Calculated properties

We ran r²SCAN+D3(BJ)-ATM on O1 Sc6 [P-31m, No. 162] (uniaxial ε_[0001] = -4.5%, ε⊥ = 0) and found that its DOS near EF (about ±0.2 eV) is 1.295 states/eV per atom, its energy relative to the unstrained structure is 18.12 meV per atom and its σ (uniaxial, tension positive) is -6.586 GPa.